Simulation summary

* clean (11-20) AlN, reaction AsH3(g) → AsH2* + H* (dissociative adsorption; AsH2 goes to the Al atom and H to the N atom) at two bonded surface atoms (bare Al and bare N), 1.07 nm² cell: rev-vdW-DF2//r2SCAN+rVV10 (remark: not checked against measurements) initial-state adsorption energy ΔE_ads (negative if energetically favourable) -0.79 eV, ΔE_rxn (separated reactants → product) -1.34 eV
* Si0.5Ge0.5(100)(2×1)-H with all dimer atoms singly H-terminated, reaction Si-H* + Ti(NMe2)4 → Si-Ti(NMe2)3* + HNMe2 (ligand exchange on a hydrogen-ended surface), 1.22 nm² cell: HSE06-D3(BJ)//r2SCAN+rVV10 (remark: not checked against measurements; one random arrangement of the alloy) binding energy before reaction (negative if bound) -0.79 eV, energy of reaction between isolated reactants and isolated products -0.41 eV, energy change from separated reactants to products still adsorbed on the surface -0.51 eV, ΔE_des of the gaseous product 0.10 eV
* H-saturated 4H-SiC(0001) surface, one H per top Si, reaction Si-H* + ZnEt2 → Si-ZnEt* + C2H6 (ligand exchange on a hydrogen-ended surface), 0.98 nm² cell: rev-vdW-DF2//r2SCAN+rVV10 (remark: not checked against measurements; on the hexagonally stacked one of this polytype's two terraces) initial-state adsorption energy ΔE_ads (negative if energetically favourable) -0.38 eV, E(separated products) − E(separated reactants) -0.80 eV, relative energy of the adsorbed product state before desorption (separated reactants = 0) -0.99 eV, energy required to desorb the gaseous product 0.19 eV
* OH-terminated α-cristobalite SiO2(101) with 4.9 OH nm⁻² as single silanols, reaction Ga-O-H* + AlMe3 → Ga-O-AlMe2* + CH4 (next cycle's ligand exchange; following O-H* + GaMe3 → O-GaMe2* + CH4 and then O-GaMe2* + H2O → O-GaMe(OH)* + CH4 and then O-GaMe(OH)* + H2O → O-Ga(OH)2* + CH4; the grafted Ga is bonded to one O and one OH of the surface), 1.63 nm² cell: RPBE//r2SCAN+rVV10 (remark: not checked against measurements; the starting surface has a lower form) initial-state adsorption energy ΔE_ads (negative if energetically favourable) -0.57 eV, E(separated products) − E(separated reactants) -1.43 eV, ΔE from infinitely separated reactants to infinitely separated products for the best of the sites tested -1.65 eV, relative energy of the adsorbed product state before desorption (separated reactants = 0) -1.37 eV, energy required to desorb the gaseous product -0.05 eV